Computed values

| compound | symmetry | case | method | remark | result |
|---|---|---|---|---|---|
| zinc-blende GaP | F-43m | Sn on P's site, net spin 1 μB at charge 0 and 0 μB at charge -1 | r2SCAN | this method missed its lab check | transition level ε(-1/0) measured from the VBM 0.37 eV; transition level ε(-1/0) measured down from the CBM 1.47 eV |
| rutile tin(IV) oxide | #136 | chromium substituting for tin (Cr_Sn), charge 0, spin 1, about D2h symmetry, nucleus: Cr with 6 O at 1.93 to 1.96 Å, part of the defect and with the most spin | PBEsol on HSE06 geometries | - | spin-up minus spin-down electron count in the atom's Voronoi cell 1.954 electrons |